Formula & Space group & System & Theory & Result \\
\hline
cubic Mn2FeIr & Fm-3m, no. 225 & - & DFT (r2SCAN) & magnetization M 1.76 Bohr magnetons per atom \\
normal spinel Mg2SnO4 & - & - & DFT (r2SCAN) & bulk modulus B 161 GPa \\
orthorhombic Ta6W5Co & Immm, no. 71 & - & DFT-PBEsol & formation energy per atom -0.09 eV atom⁻¹ \\
CaMnNiP2 & I-4m2 & (100) surface, 7.5 Å film & hybrid DFT (HSE06) & density of electronic states g(E) within roughly 0.2 eV on either side of the Fermi level 0.188 states/eV per atom; spin polarization near the Fermi level -12.15 %; maximum local spin moment 3.785 μB \\
orthorhombic ordered CsMg0.5Cd0.5Sb0.25As0.75 & Fmm2, no. 42 & - & PET-OMat-S (machine-learned potential) & cell volume per atom 34.1 Å³/atom \\
tetragonal MgAl2Se4 & I-42m, no. 121 & - & PET-OMat-S+D3(BJ) (machine-learned potential) & bulk modulus B 41 GPa \\
tetragonal Ti5Ga11 & P4mm, no. 99 & - & DFT (r2SCAN) & lattice constant a 3.862 Å; lattice constant c 16.52 Å \\
tetragonal MgRu2Al3 & P4/mmm, no. 123 & (101) slab, 11.7 Å slab & r2SCAN+D3(BJ)-ATM+SOC & calculated electronic band gap 0.00 eV \\
tetragonal SrMnPdAs2 & I-4m2, no. 119 & (100) slab, 8.3 Å slab & DFT-PBEsol & density of electronic states g(E) within roughly 0.2 eV on either side of the Fermi level 0.589 states/eV per atom; spin polarization near the Fermi level -4.17 %; maximum local spin moment 2.666 μB \\
BiSbTe2Se & - & neutral antisite Te on the Se sublattice (next to 3 Sb) in a sheet, 20 atoms per supercell, pure elements as reference & PET-MAD-S 1.6 (machine-learned potential) & E_f 0.10 eV \\
tetragonal ScPt9Sn2 & P4/mmm, no. 123 & Bi incorporated on the Sn sublattice, 1 out of 4 & hybrid DFT (HSE06) & density of electronic states g(E) within roughly 0.4 eV on either side of the Fermi level 0.337 states/eV per atom \\
ZrTa2C3 & I4/mmm & (001) surface, 13.5 Å film & DFT-PBEsol & E_surf 1.86 J/m² \\